Calculated properties

| crystal | system | functional | Ga–O distance to the leaving group [Å] | imaginary frequency (absolute value) [cm⁻¹] | Ga-F distance (forming bond) [Å] | angle between the forming bond and the leaving-group bond [degrees] |
|---|---|---|---|---|---|---|
| the second transition state in the aqueous cleavage of the Ga-O bond of Ga(OH)2(H2O)-OGa(OH)2(H2O) (a cluster model of Ga2O3) by HF2⁻ with NH4⁺ | 3 further explicit waters, etchant at 1 mol/L, its parts already together, a path on which the metal first binds the new group; at this point: Ga-F forms and H transfer | B3LYP-D4/C-PCM | 1.891 | 100 | 2.603 | 79 |